Calculated properties

Within rev-vdW-DF2, an ordered monolayer of the carboxylic acid C13H10O2 (R-COOH → RCOO* + ½ H2, R = biphenyl-4-yl) on clean Ta(110) (4.35 molecules/nm², 2 per cell) (remark: this kind of calculation missed its lab check; such tilts were far too large; a carboxylate has bent over, and binds through its carbon too) is found to have an average angle between the molecular tails and the surface normal of 16.5 °.

An ordered monolayer of the carboxylic acid C5H10O2 (R-COOH → RCOO* + H*, R = butyl, H* on a surface anion) on bare wurtzite ZnO(10-10) (4.47 molecules per nm², 3 per cell) was studied in rev-vdW-DF2 (remark: this kind of calculation missed its lab check; such tilts were far too large), where its average angle between the molecular tails and the surface normal equals 43 °.

An ordered monolayer of the phosphonic acid C6H6F9O3P (R-PO(OH)2 → RPO3H* + ½ H2, R = 1H,1H,2H,2H-perfluorohexyl) on bare RuAl(110) (3.19 molecules per nm², 2 per cell) was studied in rev-vdW-DF2 (remark: this kind of calculation missed its lab check; r2SCAN+rVV10's magnetism here may be an artefact; such tilts were far too large), where its average angle between the molecular tails and the surface normal equals 45 °.

An ordered monolayer of the carboxylic acid C13H23F3O2 (R-COOH → RCOO* + ½ H2, R = 12,12,12-trifluorododecyl) on bare Rh(111) (4.6 molecules per nm², 2 per cell) was studied in rev-vdW-DF2 (remark: this kind of calculation missed its lab check; such tilts were far too large), where its average angle between the molecular tails and the surface normal equals 31.5 °.

An ordered monolayer of the alcohol C12H26O (R-OH → RO* + ½ H2, R = dodecyl) on clean Ir(111) (4.49 molecules/nm², 2 per cell) was studied in rev-vdW-DF2 (remark: this kind of calculation missed its lab check; such tilts were far too large), where its average angle between the molecular tails and the surface normal equals 38 °.

Within rev-vdW-DF2, an ordered monolayer of the amine C10H6F17N (R-NH2 → RNH2*, R = 1H,1H,2H,2H-perfluorodecyl) on bare (1$\bar{1}$02)-oriented α-Al$_{2}$O$_{3}$ substrate (3.08 molecules/nm², 3 per cell) (remark: this kind of calculation missed its lab check; such tilts were far too large) is found to have an average angle between the molecular tails and the surface normal of 38.3 °.

An ordered monolayer of the thiol C7H8S (R-SH → RS* + ½ H2, R = benzyl) on bare Cu(100) (4.51 molecules per nm², 2 per cell) was studied in rev-vdW-DF2 (remark: this kind of calculation missed its lab check; without the metal adatoms that real thiolates bind; such tilts were far too large), where its average angle between the molecular tails and the surface normal equals 40.5 °.

An ordered monolayer of the aminosilane C11H19NSi (O-H* + R-SiMe2(NMe2) → O-SiMe2R* + HNMe2, R = benzyl) on OH-terminated α-quartz SiO$_{2}$(0001) with 9.7 geminal OH groups per nm² (3.25 molecules/nm², 2 per cell) was studied in rev-vdW-DF2 (remark: this kind of calculation missed its lab check; such tilts were far too large), where its average angle between the molecular tails and the surface normal equals 28.5 °.